DFT results

At the vdW-DF2 level, Sc4InN3 (P63/mmc) shows a DOS within ~0.4 eV of E_F of 0.275 states/eV per atom. According to HISS, hexagonal Ti₅As₃ (P6₃/mcm) has a DOS within ~0.4 eV of E_F of 0.608 states/eV per atom. At the r2SCAN+SOC level, a Pd-on-Cu substitution in monoclinic copper germanium telluride (Cm) (1 in every 10 substituted) shows a DOS within ~0.4 eV of E_F of 0.254 states/eV per atom. According to DFT (r2SCAN), trigonal RuCoPbO₆ (P312) has a DOS within ~0.4 eV of E_F of 0.386 states/eV per atom, a spin polarization ratio near the Fermi energy of 58.22 % and a maximum site-projected spin moment of 1.004 Bohr magnetons. At the DFT (r2SCAN) level, a neutral N interstitial defect in orthorhombic Ti₅NbIr₆ (Immm) (24-atom supercell) (remark: doubtful: the average over energy may be far from the value at the Fermi level itself, and can even change the other way) shows a DOS within ~0.4 eV of E_F of 0.465 states/eV per atom. According to r2SCAN+rVV10, C40 niobium disilicide has a DOS within ~0.4 eV of E_F of 0.304 states/eV per atom. At the r2SCAN+SOC level, a neutral Y-site vacancy (site 2 of 2) in tetragonal CaY₃Si₈ (P-4m2) (48-atom supercell) shows a DOS within ~0.4 eV of E_F of 0.334 states/eV per atom. At the BEEF-vdW level, a Pd-on-Cu substitution (next to 4 Al and 8 Cu) in tetragonal Cu₅Al₄ (I4/mmm) (1 in every 15 substituted) shows a DOS within ~0.4 eV of E_F of 0.265 states/eV per atom. At the DFT (r2SCAN) level, a Li-on-Pd substitution in trigonal Y₃PdAg₂ (P-3m1) (1 in every 6 substituted) shows a DOS within ~0.4 eV of E_F of 0.658 states/eV per atom. At the HISS level, a neutral Rh-site vacancy in orthorhombic RhSi₂ (Cmce) (48-atom supercell) shows a DOS within ~0.4 eV of E_F of 0.227 states/eV per atom. At the DFT (PBEsol) level, an Al-on-Co substitution in orthorhombic HfCoSi (Pnma) (1 in every 8 substituted) shows a DOS within ~0.4 eV of E_F of 0.636 states/eV per atom. According to r2SCAN+SOC, a Sb-on-Si substitution (site 2 of 3) in cubic Fe₁₁Si₅ (Pm-3m) (Sb doping level: 20%) has a DOS within ~0.4 eV of E_F of 0.637 states/eV per atom, a total spin magnetic moment of the cell of 23.9 Bohr magnetons, a maximum site-projected spin moment of 2.830 Bohr magnetons and a maximum absolute m_orb over all atomic sites of 0.047 Bohr magnetons.